Relaxed structures from a DFT study of acetylacetone (enol) adsorbed on zinc-blende ZnS(110), with one H2S for each top Zn, a third of them split into SH and H

They can include metastable forms and reference structures, such as a clean host or a free molecule. Learned potentials proposed many of the starting structures, and made any amorphous part.

A slab (C5H20O2S36Zn30), relaxed in r2SCAN+rVV10 with the first 24 atoms held:
93
Lattice="11.3905 0 0 0 10.7391 0 0 0 31" pbc="T T F"
S 1.895 3.932 5.009
S 5.694 3.935 5.002
S 9.492 3.94 5
S 1.895 9.301 5.009
S 5.688 9.309 5
S 9.487 9.304 5.002
Zn 0.001 4.998 5.58
Zn 3.793 4.993 5.576
Zn 7.592 4.996 5.572
Zn 3.789 10.368 5.58
Zn 7.589 10.366 5.572
Zn 11.387 10.363 5.576
Zn 5.689 2.686 6.943
Zn 9.492 2.686 6.937
Zn 5.689 8.055 6.937
Zn 9.491 8.056 6.943
Zn 1.89 2.691 6.958
Zn 1.901 8.06 6.958
S 3.791 1.343 7.074
S 7.591 1.341 7.067
S 11.386 1.336 7.069
S -0.001 6.712 7.073
S 3.794 6.706 7.069
S 7.59 6.71 7.067
S 1.896 4.002 8.923
S 5.702 4.015 8.9
S 9.49 4.002 8.917
S 1.882 9.381 8.918
S 5.692 9.363 8.914
S 9.487 9.355 8.929
Zn 3.787 5.354 8.982
Zn 7.61 5.366 8.973
Zn 11.388 5.357 8.985
Zn 3.8 10.713 8.976
Zn 7.594 10.715 8.974
Zn 11.361 10.728 8.973
Zn 5.692 2.604 10.729
S 3.787 1.323 10.85
S 11.373 1.364 10.826
S 7.59 6.731 10.842
Zn 1.895 8.001 10.776
S 7.602 1.304 10.874
Zn 1.903 2.72 10.873
Zn 9.461 2.726 10.869
S 3.796 6.706 10.862
S 11.387 6.678 10.893
Zn 5.68 8.102 10.877
Zn 9.513 8.079 10.885
S 5.628 4.129 12.556
S 1.95 9.56 12.6
Zn 11.25 0.001 12.667
Zn 11.37 5.14 12.658
Zn 7.684 5.334 12.66
Zn 7.647 10.552 12.674
Zn 4.029 0.125 12.836
S 1.875 3.89 12.834
S 9.433 3.916 12.844
Zn 3.568 5.42 12.795
S 5.728 9.312 12.826
S 9.542 9.259 12.868
H 5.52 3.289 13.614
H 1.971 8.767 13.69
H 6.86 7.799 14.005
H 0.895 2.264 14.146
H 8.217 2.302 14.149
H 10.912 7.629 14.147
H 4.202 7.721 14.236
S 11.309 1.416 14.602
H 6.379 1.54 14.616
S 7.704 1.171 14.715
S 4.047 1.463 14.678
S 11.349 6.476 14.724
S 3.627 6.608 14.74
S 7.389 6.703 14.656
H 1.301 6.794 14.69
H 6.126 6.269 14.938
H 0.767 0.57 15.28
H 4.531 0.504 15.489
H 10.428 9.34 15.931
O 1.567 9.959 16.118
H 3.022 9.648 16.48
C 0.944 9.17 16.887
C 10.84 9.248 16.939
O 3.721 9.118 16.999
H 10.398 8.386 17.434
H 10.558 10.153 17.485
C 1.654 8.256 17.704
C 3.034 8.259 17.713
H 4.396 6.666 17.799
H 1.119 7.545 18.315
C 3.859 7.311 18.499
H 4.605 7.858 19.079
H 3.249 6.698 19.158

A slab (C5H20O2S36Zn30), relaxed in r2SCAN+rVV10 with the first 24 atoms held:
93
Lattice="11.3905 0 0 0 10.7391 0 0 0 31" pbc="T T F"
S 1.895 3.932 5.009
S 5.694 3.935 5.002
S 9.492 3.94 5
S 1.895 9.301 5.009
S 5.688 9.309 5
S 9.487 9.304 5.002
Zn 0.001 4.998 5.58
Zn 3.793 4.993 5.576
Zn 7.592 4.996 5.572
Zn 3.789 10.368 5.58
Zn 7.589 10.366 5.572
Zn 11.387 10.363 5.576
Zn 5.689 2.686 6.943
Zn 9.492 2.686 6.937
Zn 5.689 8.055 6.937
Zn 9.491 8.056 6.943
Zn 1.89 2.691 6.958
Zn 1.901 8.06 6.958
S 3.791 1.343 7.074
S 7.591 1.341 7.067
S 11.386 1.336 7.069
S -0.001 6.712 7.073
S 3.794 6.706 7.069
S 7.59 6.71 7.067
S 1.894 4 8.92
S 5.705 4.013 8.903
S 9.489 3.995 8.921
S 1.881 9.385 8.912
S 5.692 9.366 8.913
S 9.486 9.361 8.927
Zn 3.788 5.349 8.98
Zn 7.613 5.367 8.976
Zn 11.384 5.352 8.979
Zn 3.8 10.714 8.976
Zn 7.593 10.718 8.973
Zn 11.36 10.736 8.982
Zn 5.688 2.6 10.73
S 7.595 6.734 10.845
Zn 1.895 7.987 10.752
S 3.783 1.321 10.854
S 7.6 1.307 10.874
S 11.375 1.353 10.851
Zn 1.896 2.72 10.872
Zn 9.468 2.719 10.874
S 3.803 6.707 10.855
S 11.375 6.689 10.873
Zn 5.685 8.103 10.873
Zn 9.51 8.101 10.893
S 5.621 4.13 12.556
Zn 11.361 5.168 12.638
S 1.956 9.52 12.582
Zn 7.682 5.333 12.662
Zn 7.648 10.55 12.664
Zn 11.29 10.724 12.712
Zn 4.014 0.095 12.822
S 1.87 3.925 12.807
S 9.433 3.916 12.847
Zn 3.567 5.445 12.799
S 5.731 9.309 12.826
S 9.547 9.277 12.878
H 5.523 3.308 13.624
H 1.955 8.728 13.672
H 0.441 2.538 13.987
H 6.867 7.794 14.007
H 8.171 2.307 14.161
H 10.943 7.641 14.202
H 4.182 7.721 14.29
H 6.356 1.523 14.644
S 7.679 1.166 14.725
S 0.125 1.393 14.655
S 3.945 1.401 14.692
S 11.347 6.452 14.72
S 7.385 6.696 14.661
H 1.301 6.752 14.727
S 3.64 6.583 14.77
H 1.444 1.137 14.867
H 6.115 6.271 14.936
H 4.377 0.422 15.509
O 1.02 9.641 15.845
H 9.942 9.094 16.022
H 2.518 9.566 16.181
C 0.531 9.012 16.82
O 3.298 9.237 16.753
C 10.433 8.99 16.989
H 10.09 8.088 17.494
H 10.147 9.851 17.602
C 2.739 8.495 17.683
C 1.372 8.366 17.77
H 4.293 7.118 18.005
H 0.941 7.772 18.562
C 3.701 7.825 18.592
H 4.391 8.56 19.01
H 3.193 7.294 19.393

A slab (C5H20O2S36Zn30), relaxed in r2SCAN+rVV10 with the first 24 atoms held:
93
Lattice="11.3905 0 0 0 10.7391 0 0 0 31" pbc="T T F"
S 1.895 3.932 5.009
S 5.694 3.935 5.002
S 9.492 3.94 5
S 1.895 9.301 5.009
S 5.688 9.309 5
S 9.487 9.304 5.002
Zn 0.001 4.998 5.58
Zn 3.793 4.993 5.576
Zn 7.592 4.996 5.572
Zn 3.789 10.368 5.58
Zn 7.589 10.366 5.572
Zn 11.387 10.363 5.576
Zn 5.689 2.686 6.943
Zn 9.492 2.686 6.937
Zn 5.689 8.055 6.937
Zn 9.491 8.056 6.943
Zn 1.89 2.691 6.958
Zn 1.901 8.06 6.958
S 3.791 1.343 7.074
S 7.591 1.341 7.067
S 11.386 1.336 7.069
S -0.001 6.712 7.073
S 3.794 6.706 7.069
S 7.59 6.71 7.067
S 1.894 4.002 8.924
S 5.7 4.016 8.9
S 9.489 4.002 8.916
S 1.881 9.38 8.918
S 5.69 9.364 8.913
S 9.486 9.357 8.928
Zn 3.785 5.357 8.984
Zn 7.609 5.365 8.971
Zn 11.387 5.358 8.985
Zn 3.798 10.713 8.976
Zn 7.592 10.715 8.973
Zn 11.361 10.728 8.973
Zn 5.689 2.606 10.729
S 3.784 1.325 10.85
S 11.371 1.363 10.826
S 7.587 6.732 10.838
Zn 1.893 8.002 10.777
S 7.598 1.306 10.872
Zn 1.9 2.722 10.874
Zn 9.459 2.726 10.867
S 3.792 6.706 10.865
S 11.385 6.679 10.893
Zn 5.676 8.101 10.874
Zn 9.511 8.079 10.883
S 5.622 4.133 12.557
S 1.945 9.56 12.603
Zn 11.244 0.002 12.669
Zn 11.366 5.138 12.656
Zn 7.678 5.335 12.656
Zn 7.64 10.553 12.671
Zn 4.02 0.128 12.836
S 1.872 3.891 12.835
S 9.426 3.918 12.841
Zn 3.562 5.426 12.802
S 5.72 9.315 12.821
S 9.534 9.26 12.865
H 5.527 3.292 13.614
H 1.971 8.76 13.689
H 6.855 7.809 13.989
H 0.888 2.264 14.142
H 8.201 2.304 14.146
H 10.88 7.62 14.149
H 4.191 7.727 14.256
S 11.293 1.425 14.595
H 6.365 1.531 14.616
S 7.387 6.718 14.647
S 7.694 1.17 14.712
S 4.045 1.458 14.683
S 11.33 6.471 14.724
S 3.609 6.613 14.747
H 1.276 6.804 14.694
H 6.126 6.285 14.934
H 0.739 0.578 15.293
H 4.512 0.487 15.489
H 10.377 9.378 15.886
O 1.519 10.005 16.151
H 2.96 9.662 16.532
C 0.868 9.208 16.889
C 10.764 9.301 16.905
O 3.641 9.104 17.047
H 10.302 8.45 17.403
H 10.475 10.218 17.427
C 2.928 8.242 17.731
C 1.547 8.266 17.7
H 4.27 6.631 17.808
H 0.989 7.553 18.288
C 3.721 7.263 18.511
H 3.088 6.64 19.137
H 4.456 7.787 19.125

A slab (C5H20O2S36Zn30), relaxed in r2SCAN+rVV10 with the first 24 atoms held:
93
Lattice="11.3905 0 0 0 10.7391 0 0 0 31" pbc="T T F"
S 1.895 3.932 5.009
S 5.694 3.935 5.002
S 9.492 3.94 5
S 1.895 9.301 5.009
S 5.688 9.309 5
S 9.487 9.304 5.002
Zn 0.001 4.998 5.58
Zn 3.793 4.993 5.576
Zn 7.592 4.996 5.572
Zn 3.789 10.368 5.58
Zn 7.589 10.366 5.572
Zn 11.387 10.363 5.576
Zn 5.689 2.686 6.943
Zn 9.492 2.686 6.937
Zn 5.689 8.055 6.937
Zn 9.491 8.056 6.943
Zn 1.89 2.691 6.958
Zn 1.901 8.06 6.958
S 3.791 1.343 7.074
S 7.591 1.341 7.067
S 11.386 1.336 7.069
S -0.001 6.712 7.073
S 3.794 6.706 7.069
S 7.59 6.71 7.067
S 1.898 4.006 8.918
S 5.706 4.014 8.903
S 9.489 4.001 8.915
S 1.883 9.379 8.919
S 5.693 9.362 8.916
S 9.487 9.36 8.924
Zn 3.792 5.354 8.982
Zn 7.612 5.371 8.978
Zn 11.386 5.354 8.98
Zn 3.801 10.711 8.976
Zn 7.593 10.716 8.973
Zn 11.364 10.73 8.977
Zn 5.691 2.6 10.728
S 11.377 1.368 10.828
Zn 1.896 7.986 10.769
S 3.785 1.322 10.852
S 7.6 1.304 10.874
Zn 1.903 2.724 10.863
Zn 9.461 2.72 10.861
S 3.806 6.707 10.86
S 7.598 6.729 10.854
S 11.38 6.682 10.88
Zn 5.691 8.105 10.884
Zn 9.515 8.095 10.885
S 5.619 4.123 12.561
Zn 11.354 5.158 12.645
S 1.956 9.535 12.585
Zn 11.293 0 12.677
Zn 7.683 5.323 12.669
Zn 7.661 10.552 12.676
Zn 4.022 0.097 12.82
S 1.875 3.925 12.807
S 9.434 3.902 12.841
Zn 3.574 5.449 12.809
S 5.742 9.316 12.832
S 9.563 9.281 12.857
H 5.519 3.292 13.623
H 1.913 8.793 13.71
H 0.698 2.499 13.972
H 8.214 2.308 14.146
H 6.987 7.793 14.074
H 10.825 7.583 14.222
H 4.216 7.75 14.191
S 0.123 1.426 14.617
H 6.399 1.546 14.632
S 7.714 1.176 14.725
S 3.974 1.369 14.718
S 11.295 6.415 14.736
S 3.672 6.645 14.749
S 7.38 6.639 14.698
H 1.218 6.797 14.728
H 6.064 6.3 14.886
H 1.345 0.952 14.961
H 4.494 0.38 15.468
O 0.547 9.433 15.741
H 10.365 9.362 15.766
O 9.496 9.19 16.262
H 2.768 8.367 16.826
C 0.809 9.164 16.942
H 2.702 10.105 17.076
C 2.243 9.159 17.371
C 9.849 8.879 17.488
C 11.169 8.859 17.876
H 8.15 7.721 17.966
C 8.709 8.561 18.384
H 2.363 9.005 18.441
H 8.025 9.412 18.419
H 0.027 8.609 18.896
H 9.043 8.317 19.389

A slab (C5H20O2S36Zn30), relaxed in r2SCAN+rVV10 with the first 24 atoms held:
93
Lattice="11.3905 0 0 0 10.7391 0 0 0 31" pbc="T T F"
S 1.895 3.932 5.009
S 5.694 3.935 5.002
S 9.492 3.94 5
S 1.895 9.301 5.009
S 5.688 9.309 5
S 9.487 9.304 5.002
Zn 0.001 4.998 5.58
Zn 3.793 4.993 5.576
Zn 7.592 4.996 5.572
Zn 3.789 10.368 5.58
Zn 7.589 10.366 5.572
Zn 11.387 10.363 5.576
Zn 5.689 2.686 6.943
Zn 9.492 2.686 6.937
Zn 5.689 8.055 6.937
Zn 9.491 8.056 6.943
Zn 1.89 2.691 6.958
Zn 1.901 8.06 6.958
S 3.791 1.343 7.074
S 7.591 1.341 7.067
S 11.386 1.336 7.069
S -0.001 6.712 7.073
S 3.794 6.706 7.069
S 7.59 6.71 7.067
S 1.891 4.002 8.928
S 5.708 4.014 8.895
S 9.498 3.998 8.921
S 1.882 9.389 8.896
S 5.692 9.367 8.914
S 9.488 9.357 8.932
Zn 3.791 5.343 8.976
Zn 7.617 5.363 8.973
Zn 11.385 5.365 8.997
Zn 3.801 10.719 8.978
Zn 7.596 10.716 8.97
Zn 11.36 10.737 8.98
Zn 5.691 2.611 10.726
Zn 1.909 7.967 10.711
S 7.59 6.719 10.846
S 3.782 1.339 10.852
S 7.61 1.33 10.854
S 11.387 1.347 10.858
Zn 1.895 2.741 10.892
Zn 9.488 2.728 10.878
S 3.81 6.688 10.852
S 11.38 6.691 10.907
Zn 5.686 8.095 10.871
Zn 9.499 8.085 10.895
S 2.002 9.485 12.525
S 5.6 4.129 12.558
Zn 7.66 10.573 12.634
Zn 11.356 5.216 12.717
Zn 7.666 5.323 12.667
Zn 11.306 10.637 12.653
Zn 4.028 0.077 12.788
S 1.858 3.936 12.846
S 9.445 3.933 12.85
Zn 3.547 5.482 12.844
S 5.759 9.32 12.81
S 9.522 9.267 12.872
H 5.523 3.304 13.623
H 2.09 8.623 13.565
H 0.674 2.359 13.996
H 8.059 2.416 14.024
H 4.365 7.747 14.139
H 7.02 7.771 14.071
O 11.35 6.395 14.438
S 0.226 1.234 14.644
H 6.328 1.52 14.637
H 0.109 8.017 14.647
S 3.935 1.293 14.731
S 7.677 1.269 14.656
S 7.369 6.604 14.693
S 3.704 6.728 14.732
H 1.525 0.872 14.874
H 6.033 6.326 14.895
O 0.391 8.769 15.247
H 10.673 4.067 15.404
H 4.42 0.276 15.469
H 1.033 4.09 15.577
C 0.148 5.995 15.637
H 8.99 9.207 15.59
C 0.104 4.541 15.943
C 0.604 8.251 16.436
C 0.444 6.908 16.672
S 8.57 9.217 16.873
H 0.02 4.353 17.011
H 8.864 10.52 17.007
H 2.001 9.666 17.128
C 1.049 9.232 17.45
H 0.323 10.045 17.511
H 0.612 6.53 17.669
H 1.172 8.773 18.426
